First-principles data

compound & symmetry & system & theory & result \\
\hline
orthorhombic zirconium molybdenum oxide ZrMoO$_4$(100) surface & Cmmm, No. 65 & 13.4 Å slab & HSE06 & maximum spin magnetic moment on a single atom 1.255 Bohr magnetons \\
trigonal copper tin antimonide CuSnSb & P3m1, No. 156 & - & PBEsol & formation enthalpy 0.05 eV/atom \\
orthorhombic tantalum oxide Ta$_2$O$_5$ & Cmmm, No. 65 & Na$_{\mathrm{Ta}}$ center, site fraction 1/8 & SCAN+rVV10 & maximum spin magnetic moment on a single atom 0.678 Bohr magnetons \\
monoclinic intermetallic Mn$_2$Al$_5$Cd$_7$ & C2, No. 5 & - & TASK & theoretical energy band gap 0.00 eV \\